Computed values

[DFT (PBEsol)] ilmenite-type ZnSnO₃ (space group R-3, No. 148): lowest optical phonon frequency at Γ (imaginary shown as negative) = 115.2 cm⁻¹, average κ_L at 300 K = 6.802 W/mK, κ_L (⊥ c, 300 K) = 7.208 W/mK, κ_L along the c axis at 300 K = 5.990 W/mK, mean κ_lat of the monoisotopic crystal at T = 300 K = 6.879 W/mK
[DFT (r2SCAN)] tetragonal ZrAgGa₂ (space group P4/mmm, No. 123), at 6 gigapascals: lowest optical phonon frequency at Γ (imaginary shown as negative) = 100.9 cm⁻¹
[DFT (PBEsol)] monoclinic Ba₂Nb₂O₇ (space group C2/m, No. 12), ε_[010] = -1.5%, uniaxial: lowest optical phonon frequency at Γ (imaginary shown as negative) = 58.91 cm⁻¹, average high-frequency dielectric constant = 3.353, n_avg (long-wavelength limit, mean over directions) = 1.831
[DFT (PBEsol)] monoclinic Lu₂ScSn₃O₆ (space group C2/m, No. 12): lowest optical phonon frequency at Γ (imaginary shown as negative) = 49.25 cm⁻¹
[DFT (PBEsol)] monoclinic Ta₅Ru (space group C2/m, No. 12): lowest optical phonon frequency at Γ (imaginary shown as negative) = 119.7 cm⁻¹
[DFT (r2SCAN)] monoclinic Li₂MgSnSe₄ (space group P2/m, No. 10): lowest optical phonon frequency at Γ (imaginary shown as negative) = 63.75 cm⁻¹
[SevenNet-l3i5 (machine-learned potential)] cubic Sc₃ZnO (space group Pm-3m, No. 221): lowest optical phonon frequency at Γ (imaginary shown as negative) = -36.25 cm⁻¹
[DFT (PBEsol)] tetragonal CaLa₂YRu (space group P4/mmm, No. 123): lowest optical phonon frequency at Γ (imaginary shown as negative) = 43.13 cm⁻¹